1. MoP (space group P-6m2), free-standing 1.13 nm thick (11-20) film, 7 atomic layers, with 5.6 F atoms/nm² adsorbed in an ordered layer on the top face, 300 K, current along [1-100]: PBEsol on rescaled r²SCAN geometries (remark: not checked against measurements; functionals differ widely on its moments; for the clean film: very sensitive to the Fermi level) ballistic conductance relative to the clean film along the same crystal direction 0.942
2. titanium disilicide (space group Fddd), freestanding (111) thin film (t = 0.87 nm), axes labelled so that a is shortest and c longest, 14-layer slab, both surfaces Si-terminated, cut plane 0.28 Å above the next Si layer, 4.4 F atoms/nm² in an ordered overlayer on the upper surface, T = 300 K, transport along [101̄]: RPBE on rescaled r²SCAN geometries (remark: not checked against measurements; for the clean film: partly reconstructed from the ideal cut) ballistic conductance relative to the clean film along the same crystal direction 0.869
3. copper dialuminide (space group I4/mcm), freestanding (101) thin film (t = 1.12 nm), 18 atomic layers, Al termination top and bottom, bulk-truncated d12(Al–Cu) = 0.34 Å, ordered O adatoms (4.3 nm⁻²) on the top face only, 300 K, I ∥ [11̄1̄]: PBEsol on rescaled r²SCAN geometries (remark: not checked against measurements; for the clean film: partly reconstructed from the ideal cut) ballistic conductance relative to the clean film along the same crystal direction 0.844